{"formula": "magnesium indium niobium oxide Mg₂InNbO₆", "sg": "R3, No. 146", "xc": "PBEsol", "volume [Å³/atom]": 11.2}
{"formula": "BaSc2As2", "sg": "I4/mmm", "xc": "PET-MAD-S 1.6 (machine-learned potential)", "Hill-averaged shear modulus G_H [GPa]": 20.75, "aggregate Young's modulus Y (VRH) [GPa]": 54.52, "C11 [GPa]": 94.81, "C12 [GPa]": 33.39, "C13 [GPa]": 27.16, "C33 [GPa]": 77.73}
{"formula": "Au-Bi-In compound AuBiIn", "sg": "F4̄3m, No. 216", "xc": "LDA+SOC", "computed E_gap [eV]": 0.00}
{"formula": "2H-VTe₂", "xc": "vdW-DF2", "lowest optical phonon frequency at Γ (imaginary shown as negative) [cm⁻¹]": 15.31}
{"formula": "GeSi₄C₅", "sg": "I4̄, No. 82", "xc": "HSE06", "computed E_gap [eV]": 2.32}
{"formula": "scandium zinc oxide Sc₂ZnO₄", "sg": "R3m, No. 160", "xc": "HSE06", "computed E_gap [eV]": 4.49}
{"formula": "CuAu-ordered GaAlN₂", "sg": "P4̄m2, No. 115", "xc": "PBEsol", "volume [Å³/atom]": 10.9}
{"formula": "Mg-Ag-Al compound Mg₂AgAl", "sg": "P6₃/mmc, No. 194", "xc": "PBEsol", "lowest optical phonon frequency at Γ (imaginary shown as negative) [cm⁻¹]": 50.74}
{"formula": "yttrium scandium oxide YScO₄", "sg": "Cm, No. 8", "case": "pressurized to 6 GPa", "xc": "PBEsol", "lowest optical phonon frequency at Γ (imaginary shown as negative) [cm⁻¹]": 168.3}
{"formula": "Sc-Ag-Al compound Sc₄AgAl₃", "sg": "I4/mmm, No. 139", "xc": "PET-OMat-S (machine-learned potential)", "remark": "doubtful: it relaxed to a cell whose proportions differ from the given one's by over 8%", "C44 [GPa]": 74.00, "Poisson's ratio from the Hill-averaged bulk and shear moduli": 0.299, "polycrystalline longitudinal sound velocity [km/s]": 5.633, "transverse sound velocity v_t of the polycrystalline aggregate [km/s]": 3.017, "Debye temperature derived from elastic moduli [K]": 371.0}
{"formula": "yttrium scandium nitride YSc₅N₄", "sg": "C2/m, No. 12", "xc": "PBEsol", "formation energy [eV/atom]": -1.63}
{"formula": "Sc-Ti-Mo compound ScTiMo₄", "sg": "F4̄3m, No. 216", "xc": "HSE06", "formation energy [eV/atom]": 0.04}
{"formula": "scandium rhodium hydride ScRhH₆", "sg": "R3̄m, No. 166", "xc": "PBEsol", "volume [Å³/atom]": 7.0}
{"formula": "2H-WSe₂", "case": "under +4.5% shear between [11̄00] and [112̄0]", "xc": "r²SCAN+D3(BJ)", "lowest optical phonon frequency at Γ (imaginary shown as negative) [cm⁻¹]": 21.61}
{"formula": "Sr-Ni-Al-Ga compound Sr₂NiAl₂Ga", "sg": "P6̄m2, No. 187", "xc": "BLYP", "C33 [GPa]": 53.38, "C44 [GPa]": 21.46, "Poisson's ratio from the Hill-averaged bulk and shear moduli": 0.281, "polycrystalline longitudinal sound velocity [km/s]": 4.413, "transverse sound velocity v_t of the polycrystalline aggregate [km/s]": 2.435, "Debye temperature derived from elastic moduli [K]": 271.2}
{"formula": "Ni-Al compound Ni₃Al", "sg": "Fm3̄m, No. 225", "xc": "LDA", "lowest optical phonon frequency at Γ (imaginary shown as negative) [cm⁻¹]": 194.8}
{"formula": "Fe₂Zn₂OTe₃", "sg": "C222, No. 21", "xc": "HSE06", "remark": "doubtful: it relaxed to a cell whose proportions differ from the given one's by over 8%", "net magnetic moment μ [μB per atom]": 0.00}
{"formula": "BSi₂As", "sg": "I4̄2d, No. 122", "xc": "PBEsol", "remark": "without LO-TO splitting", "highest Γ-point phonon frequency [cm⁻¹]": 747}
{"formula": "Lu-Zn-Ga compound Lu₃Zn₂Ga", "sg": "P4/mmm, No. 123", "xc": "optB88-vdW", "remark": "doubtful: it includes the strain energy of another functional's geometry", "formation energy [eV/atom]": -0.42}
{"formula": "W-Mo-Rh compound W₆MoRh", "sg": "Cmmm, No. 65", "xc": "PET-MAD-S 1.6 (machine-learned potential)", "Hill-averaged shear modulus G_H [GPa]": 118.5, "aggregate Young's modulus Y (VRH) [GPa]": 306.8, "Poisson's ratio from the Hill-averaged bulk and shear moduli": 0.294, "polycrystalline longitudinal sound velocity [km/s]": 4.841, "transverse sound velocity v_t of the polycrystalline aggregate [km/s]": 2.615, "Debye temperature derived from elastic moduli [K]": 347.9}
{"formula": "Mg2BeN2", "sg": "I4/mmm", "xc": "PET-MAD-S 1.6 (machine-learned potential)", "average κ_L at 300 K [W m-1 K-1]": 19.51, "300 K lattice thermal conductivity (LTC) transverse to the c axis [W m-1 K-1]": 21.35, "lattice thermal conductivity in the c direction at 300 K [W m-1 K-1]": 15.82, "directionally averaged lattice thermal conductivity at 300 K without isotope scattering [W m-1 K-1]": 20.64}
{"formula": "BaSrCa₄La₂Ni₂", "sg": "I4/mmm, No. 139", "xc": "HISS", "density of states within about 0.4 eV of the Fermi energy [states/eV per atom]": 0.700, "maximum phonon frequency at Γ (simulation cell) [cm⁻¹]": 178.1, "mixing enthalpy with respect to P4/mmm SrCa₂LaNi and P4/mmm BaCa₂LaNi [meV atom⁻¹]": 2.843}
{"formula": "In₃AlAs₃Sb", "sg": "Pmm2, No. 25", "case": "pressurized to 2 GPa", "xc": "BEEF-vdW", "lowest optical phonon frequency at Γ (imaginary shown as negative) [cm⁻¹]": 32.22}
{"formula": "ScAl₂BN₄", "sg": "Pm, No. 6", "xc": "PET-MAD-S 1.6 (machine-learned potential)", "formation energy [eV/atom]": -1.31}